At the RPBE level, (111)-oriented Ir shows a work function of 5.3 eV.

According to PBEsol ΔSCF on r2SCAN+rVV10 geometries, a surface O atom (bonded to 3 Hf, and to Hf of the adsorbate; 1.4 Å below the adsorbate-free surface's top heavy atom) beside the adsorbed product of the step O-H* + O-Hf(NEt2)3* → (O)2Hf(NEt2)2* + HNEt2 (earlier: Hf(NEt2)4 binds at O-H and loses NEt2 as HNEt2) on hydroxylated monoclinic HfO2(-111) surface (2.3 terminal OH/nm², 2.3 bridging OH/nm²) (coverage 0.76 per nm²) (remark: its lab check passed, but had no case like this; the product may have lower forms) has an O 1s BE (vs. E_vac of the adsorbate-free surface, one-point calibration to experiment) of 534.90 eV and a ΔBE(O 1s) vs. the substrate peak of -0.45 eV.

According to LAK on r2SCAN geometries, an O atom (bonded to 3 In and 1 Zn; 3.75 Å from the defect) at interstitial H (charge -1; as H on metal; nearest metals In at 1.8 Å, Zn at 1.8 Å, Ga at 2.8 Å, In at 2.9 Å and Zn at 3.0 Å) in amorphous oxide with a metal composition of In:Ga:Zn = 4:2:3 (remark: such values missed their lab check; a learned potential made the glass; usually not the lowest form at this charge) has a ¹⁷O C_Q of -2.53 MHz.

At the ωB97M-V//ωB97X-D3(BJ) level, the gas-phase dissociation Se(OH)⁻ → Se + OH⁻ (remark: not checked against measurements) shows a dissociation energy at 0 K of 2.83 eV.

At the ωB97M-V//ωB97X-D3(BJ) level, the gas-phase dissociation InMe(dmp)⁺ → In(dmp) + CH3⁺ (dmp: 3-dimethylaminopropyl) (remark: not checked against measurements) shows a dissociation energy at 0 K of 6.14 eV.

At the r2SCAN-D4//ωB97X-D3(BJ) level, the gas-phase ion-pair formation e⁻ + GeH2Me → GeHMe⁺ + H⁻ + e⁻ (remark: not checked against measurements) shows a 0 K thermochemical threshold energy of 10.12 eV.

At the TASK on r2SCAN geometries level, Sn-substituted beta-Ga2O3 (C2/m, Ga-site fraction 1.67%, dopant concentration 6.3×10²⁰ cm⁻³) (periodic array of neutral dopants, site beside 6 O, at the undoped r2SCAN lattice, site symmetry m, no spin-orbit coupling) (remark: not checked against measurements) shows a penetration of the Fermi level into the rigid conduction band of the undoped host filled with as many electrons of 0.773 eV and a density of states at the Fermi energy for a rigid-band model of the pristine host with equal electron density of 1.4e+21 per eV per cm³.

At the ωB97X-D3(BJ) level, the gas-phase ligand-exchange reaction MoO2I2 + AlCl3 → MoO2ClI + AlCl2I shows a change in entropy from reactants to products at 298 K and 1 bar of 16.6 J/(mol K) and a zero-point energy correction to the reaction enthalpy of 0.1 kJ/mol.

According to DFT-r2SCAN, a copper substitutional on hafnium (Cu_Hf) in monoclinic HZO (HfZrO4) (Pc) (net spin 3 μB at charge 0 and 2 μB at charge -1) (remark: the same atoms are lower as another defect; the spin is unsure; this method missed its lab check) has a (0/-) CTL above the VBM of 0.35 eV and a (0/-) CTL below the CBM of 4.11 eV.

At the r2SCAN+rVV10 on rescaled rev-vdW-DF2 geometries level, O in place of one Al atom 4.7 Å below the Al(111) surface (O relaxes off the site) (remark: the same calculation in rev-vdW-DF2 missed its lab check on pure metals) shows an O-for-Al substitutional energy with μ(O) = E(H2O, gas) − E(H2, gas) and μ(Al) = E(solid Al) per atom of -0.51 eV.

According to harmonic transition-state theory on optB88-vdW//rev-vdW-DF2, amidinate ligand loss Al(Me-amd)Cl2* → AlCl2* + Me-amd* on mixed Al/Rh-terminated RhAl(110) (Me-amd: N,N'-dimethylacetamidinate) (remark: the same calculation in rev-vdW-DF2 missed its lab check on barriers) has a log10 of the rate constant of the forward reaction in s⁻¹ at 200 °C of 11.8, a log10 of the rate constant of the forward reaction in s⁻¹ at 300 °C of 12.1, a log10 of the rate constant of the forward reaction in s⁻¹ at 400 °C of 12.2 and a log10 of the reaction probability per gas-surface collision at 300 °C of 0.0.

According to r2SCAN+rVV10, the etch step (*Ge)(*GeH)2GeH + H2O(g) + H2O(g) → (*GeH)2GeH(OH) + *GeH + H2O(g) (H2O breaking the Ge-Ge back bond, with a second H2O as the proton's relay) on Ge(110), with one H on each top Ge atom (1.36 nm² cell) (remark: this method missed its lab check on barriers) has a ΔE‡ relative to the adsorbed reactants of 1.74 eV, a transition state energy E_TS referenced to the free reactants of 1.19 eV and a reverse activation energy relative to the adsorbed products of 0.74 eV.

According to B3LYP-D4/C-PCM with no outer waters, [In(NH2OH)3(H2O)3]³⁺ in aqueous solution (octahedral, singlet, ligand bound by 3 O on N, protonated at amine N ×3; ligand, in any protonation state: hydroxylamine) has an O–H distance for the bond involving the most positive hydrogen atom of 0.974 angstrom, a zero-point energy of 543.5 kJ/mol and a CN of In of 6.

At the ωB97X-D3(BJ) level, the gas-phase protolysis BCl3 + HN(CH3)2 → BCl2N(CH3)2 + HCl shows a first reactant's reacting B–Cl bond length of 1.74 angstrom, a Mayer bond order (MBO) of the reactive B–Cl bond in the first reactant of 1.33, a q(B) (Hirshfeld, reactant 1) of 0.16 e, a R_H–N (reacting bond in reactant 2) of 1.01 angstrom and a H-N Mayer BO (reacting bond, reactant 2) of 0.98.

According to HSE06-D3(BJ)//r2SCAN+rVV10 with a ωB97M-V cluster correction, the etch step (*O)2SiF2 + H2S(g) → (*O)SiF2(SH) + *OH (H2S breaking the Si-O back bond) on α-quartz SiO2(0001) with 9.7 geminal silanols per nm² (1.44 nm² cell) (remark: not checked against measurements) has a binding energy of the reactant to the surface (negative if bound) of -0.51 eV and a reaction energy from separated reactants to product of 0.43 eV.

At the detailed balance with unit sticking on rev-vdW-DF2 level, Ti(N(CH3)2)2Cl2 adsorbed on N/Ti-terminated TiN(100) (remark: this method missed its lab check on binding energies) shows a log10 of the desorption rate constant in s⁻¹ at 200 °C of -12.7, a log10 of the desorption rate constant in s⁻¹ at 300 °C of -6.6 and a log10 of the desorption rate constant in s⁻¹ at 400 °C of -2.3.

According to PBE0-D3(BJ) on r2SCAN+rVV10 geometries, the reaction Si-C + HF → Si-F + H-C of one molecule with one Si-C bond in hydrogenated amorphous silicon carbonitride (SiCN:H) with 39% H (modelled as Si36N22C28H54) (at one 1.92 Å bond picked for a low transition state, with the attacked Si bonded to 2 N and 2 C, and the leaving C to 1 H and 3 Si at angles of 93°, 102° and 146° to the bond) (remark: the glass is a bond-switching model) has a theoretical supercell bandgap at the Γ point prior to insertion of the molecule of 5.49 eV, a theoretical Γ-point band gap of the supercell in the pre-reaction complex of 5.60 eV, a theoretical supercell bandgap at the Γ point in the transition state of 5.57 eV and a theoretical E_g (supercell, Γ, product state) of 5.57 eV.

At the harmonic transition-state theory on optB88-vdW//rev-vdW-DF2 level, the reaction Ru(C6H6)(tmm)* → Ru(CH2C(CH)CH2)(C6H6)* + H* on Ru(0001) (tmm: trimethylenemethane) (remark: the same calculation in rev-vdW-DF2 missed its lab check on barriers) shows a log10 of the rate constant of the forward reaction in s⁻¹ at 200 °C of 7.0, a log10 of the rate constant of the forward reaction in s⁻¹ at 300 °C of 7.9, a log10 of the rate constant of the forward reaction in s⁻¹ at 400 °C of 8.6, a log10 of the reverse rate constant in s⁻¹ at 300 °C, per site at unit coverages of -14.5 and a log10 of the reaction probability per gas-surface collision at 300 °C of 0.0.

According to PBEsol on HSE06 geometries, Ni on In's site in bixbyite In2O3 (Ia-3) (charge 0, spin 1/2, on the In site with 6 O at a mean 2.18 Å, about Ci symmetry, nucleus: In with 6 O at 2.13 to 2.24 Å, 3.27 Å from the atom with the most spin, mean of 2 alike) (remark: the isotropic part lacks core polarization) has a ¹¹⁵In isotropic hyperfine constant of -16.0 MHz and an axial hyperfine parameter b for indium-115 (with A∥ = a + 2b) of 0.29 MHz.

At the DFT-r2SCAN level, a regular Si-Si bond with added H near the interface of nitrided SiO2 on Si(001) (1.2 Å into the Si from interface 1) (remark: one site in one model; not checked against measurements) shows a binding energy (positive = bound) relative to interstitial H located 8.6 Å into the Si, with the Fermi level at the Si valence band maximum of 0.91 eV, an energy gained on trapping H from an interstitial site 8.6 Å deep in the Si with E_F at Si midgap of 0.91 eV and a binding energy E_B in the n-type limit (E_F at the Si CBM, reference: H interstitial 8.6 Å into the Si, positive means bound) of 0.90 eV.

At the DFT-r2SCAN level, ordered Be-for-Al substitution (1 per 8 Al sites) in aluminum nitride (AlN) (P63mc) (wurtzite structure, neutral Al7BeN8 cell of symmetry P3m1, in shear on (10-10) along [-12-10], other stresses relaxed) shows a volumetric strain at a shear strain of 21% of -1.6 %, a volumetric strain at a shear strain of 23.2% of -2.0 %, a volumetric strain at a shear strain of 24.5% of -2.3 %, a volumetric strain at a shear strain of 26.2% of -2.8 % and a volumetric strain at a shear strain of 28% of -3.6 %.

At the r2SCAN+rVV10 level, P42/nmc-phase HfO2 whose cation sites are 3.12% Be and whose O sites are 1.56% vacant, the vacancies compensating the dopant (clamped to the polar phase's (001) plane at 0% biaxial strain, in its own lowest orientation, one quasi-random Hf31BeO63 cell) (remark: not checked against measurements; the tetragonal cell is distorted, and is tetragonal only on average) shows an orientationally averaged ε_∞ of 4.65.

At the r2SCAN+rVV10 level, the reaction Sn* + 4 F* + 3 SiCl4(g) → Sn vacancy + SnFCl3(g) + 3 SiFCl3(g) at a top Sn atom (originally bonded to 5 O and 1 F) on fluorinated rutile SnO2(110), with 9.3 F per nm² (1.29 nm² cell) (remark: this method missed its lab check on which materials etch; sensitive to the slab's thickness) shows an overall reaction energy per atom removed of 3.19 eV.

At the r2SCAN+rVV10 level, Ruddlesden-Popper Sr3Ti2O7 in which La occupies 1 of the Sr sites and Sc occupies 1 of the Ti sites in each 2-formula-unit cell (lowest arrangement found, stress-free, space group P1, the ideal Ruddlesden-Popper cell's axes a ≤ b) (remark: not checked against measurements) shows a lattice constant a of 3.931 angstrom, a lattice constant b of 3.938 angstrom, a length of lattice vector c of 20.396 angstrom, a cell volume per formula unit of 157.86 Å³, an average cation–anion–cation bond angle between linked octahedra of 172.7 ° and a largest absolute difference between a cell angle and 90° of 0.2 °.

At the scalar-relativistic PBE0 level, the isolated neutral Be–Sn diatomic system (lowest electronic state found, head-on collision, by centre-of-mass energy) (remark: not checked against measurements) shows a distance of closest approach r_0 at E = 1 eV of 1.774 angstrom, a distance of closest approach r_0 at E = 3 eV of 1.638 angstrom, a distance of closest approach r_0 at E = 10 eV of 1.387 angstrom, a distance of closest approach r_0 at E = 30 eV of 1.092 angstrom, a distance of closest approach r_0 at E = 100 eV of 0.804 angstrom and a distance of closest approach r_0 at E = 300 eV of 0.582 angstrom.

At the RPBE + transition-state theory with r2SCAN vibrations level, the Al vacancy on Al/Lu-terminated C15 Al2Lu(110) (ideal cut, lowest-energy termination) (remark: the same calculation in r2SCAN missed its lab check on pure metals' adatoms; its lowest form is Al vacancy plus Al on Lu's site plus Lu on Al's site; this ideal face wouldn't be stable in equilibrium) shows a log10[D_d (cm²/s)] along [-110] at T = 300 °C of -10.2, a log10 surface mass diffusivity δD [cm³/s], stoichiometric crystal, [-110] direction, 100 °C of -30.0, a log10 surface mass diffusivity δD [cm³/s], stoichiometric crystal, [-110] direction, 300 °C of -22.7 and a log10 surface mass diffusivity δD [cm³/s], stoichiometric crystal, [-110] direction, 400 °C of -20.7.

At the HSE06 on r2SCAN geometries level, a Zn atom (bonded to 4 O; 2.75 Å from the defect) at interstitial H (charge -1; as H on metal; nearest metals Zn at 1.6 Å, Zn at 1.7 Å, Zn at 2.7 Å, Zn at 2.8 Å and In at 2.8 Å) in non-crystalline In-Zn oxide of metal composition In:Zn = 1:5 (remark: such values missed their lab check; a learned potential made the glass; usually not the lowest form at this charge) shows a ⁶⁷Zn quadrupole coupling C_Q (eQV_zz/h) of 21.4 MHz.

At the RPBE-D3//r2SCAN+rVV10 level, MeSO3H adsorbed on β-Si3N4(0001) with 6.0 F and 6.0 NH per nm² (coverage 0.67 per nm², intact) (remark: not checked against measurements) shows an adsorption energy E_ads (negative = exothermic) of -0.65 eV.

According to r2SCAN+rVV10//rev-vdW-DF2, the reaction AlHCl2* → AlHCl* + Cl* on Al-terminated Al3Ti(110) (remark: this method puts whole depositions too far uphill) has a reaction energy E_rxn, non-interacting separate adsorbates of 0.33 eV.

According to TASK, an O vacancy near the interface of SiO2 on Si3N4 (0.4 Å into the amorphous SiO2 from interface 1, at a site bonded to 2 Si) (remark: one site in one model; the carrier is trapped on other atoms nearby; the same calculation in HSE06 missed its lab check) has an E(0/-1) − E_V, with E_V of amorphous Si3N4 of 2.80 eV and an E(-1/-2) − E_V, with E_V of amorphous Si3N4 of 3.39 eV.

At the DLPNO-CCSD(T)/CBS//B3LYP-D4 plus ωB97M-V/SMD solvation with no outer waters level, [Sc(H2O)7]3+ + NO3- = [Sc(NO3)(H2O)5]2+ + 2 H2O (aqueous) (ligand, in any protonation state: nitrate) (remark: the same calculation in ωB97M-V/SMD missed its lab check; the method's mean absolute error on like measurements is 9.5 log units) shows a log K for binding at 25 °C of 8.7.

At the DFT-HSE06 level, wurtzite AlN doped with 41.7% Cr on the cation sites (stress-free, one quasi-random Al28Cr20N48 cell, single domain) (remark: the same calculation in r2SCAN+rVV10 missed its lab check; an electronic state is unsure) shows a d33 piezoelectric coefficient of 163.6 pm/V, a d31 piezoelectric coefficient of -49.8 pm/V, a d15 piezoelectric coefficient of 0.0 pm/V and a clamped-film piezoelectric coefficient d33,f along c of 32.79 pm/V.